| formula | space group | system | functional | remark | result |
|---|---|---|---|---|---|
| calcium molybdenum fluoride (CaMoF₆) | No. 225 | - | WC | - | DOS within ~0.2 eV of EF 0.932 states/eV per atom; spin polarisation near the Fermi level 100 %; maximum spin magnetic moment on a single atom 1.321 Bohr magnetons |
| ZrPdAuTl intermetallic | No. 216 | - | hybrid DFT (HSE06) | - | volume 18.9 A^3/atom |
| HfMgTi₂Bi₂ intermetallic | No. 107 | - | DFT (LDA) | doubtful: it includes the strain energy of another functional's geometry | formation energy from the elements -0.20 eV atom⁻¹ |
| strontium calcium titanium oxide (SrCaTi₄O₁₀) | No. 1 | - | rigid-ion Morse (force field) | - | volume 13.1 A^3/atom |
| IrNi₃Ag₆Al₂ intermetallic | No. 156 | lattice parameters set to IrNi₃Cu₆Al₂ values | DFT (PBEsol) | - | DOS within ~0.4 eV of EF 0.439 states/eV per atom |
| Na2MnF6 | P-31m | spins ferromagnetic | WC | - | net magnetic moment μ 0.33 μB/atom |
| ordered CdSe₀.₂₅Te₀.₇₅ | No. 156 | lattice parameters set to Cd₄STe₃ values | DFT (r2SCAN) | - | compression modulus 48 GPa |
| NiPbH6 | R-3m | - | DFT (PBEsol) | - | compression modulus 49 GPa |
| Gd₂AgZn intermetallic | No. 123 | ε_biax = -1% in the (001) plane | DFT (PBEsol) | - | DOS within ~0.2 eV of EF 0.898 states/eV per atom; mean magnitude of the group velocity on the Fermi surface 2.722 10⁵ m/s; spin polarisation near the Fermi level 8.80 %; maximum spin magnetic moment on a single atom 7.127 Bohr magnetons; strain-induced change in total energy 1.217 meV per atom; average in-plane stress (tensile positive) -0.789 GPa |
| akimotoite (MgSiO₃) | No. 148 | - | AK13 | - | electron effective mass m* 0.47 m_e |
| Ag₃Cu₂NiSn₂ intermetallic | No. 160 | - | rSCAN | doubtful: it includes the strain energy of another functional's geometry | formation energy from the elements 0.08 eV atom⁻¹ |
| zirconium titanium tungsten telluride (ZrTiWTe₆) | No. 162 | - | mTASK | - | DOS within ~0.4 eV of EF 0.382 states/eV per atom |